Computed values

compound & system & method & remark & ΔE‡ for the hop into a neighboring Ni vacancy [eV] \\
\hline
Ru at an Ni site in a-Ni55W45 & site-averaged & RPBE on r²SCAN geometries & not checked against measurements; a learned potential made the glass; only 2 sites gave a value; sites were chosen for an easy hop of the host's atom & 0.19 \\